Calculated properties

Si1 Ti1 (space group Pnma), Re impurity, rich limits from the elemental reference phases or the onset of spontaneous vacancy formation, neglecting secondary compound phases by PBEsol on r²SCAN geometries (remark: the same calculation in r2SCAN missed its lab check) → activation energy for Ti-vacancy-mediated diffusion at equilibrium under Ti-rich conditions, referenced to the most stable site 7.47 eV, equilibrium activation energy for diffusion by the Ti vacancy mechanism, relative to its most stable site (Si-rich limit) 4.93 eV
Si2 Ti1 (space group Cmcm), Ru impurity, rich limits from the elemental reference phases or the onset of spontaneous vacancy formation, neglecting secondary compound phases by RPBE on r²SCAN geometries (remark: the same calculation in r2SCAN missed its lab check; this route is in doubt) → activation energy for Ti-vacancy-mediated diffusion at equilibrium under Ti-rich conditions, referenced to the most stable site 8.69 eV, equilibrium activation energy for diffusion by the Ti vacancy mechanism, relative to its most stable site (Si-rich limit) 5.24 eV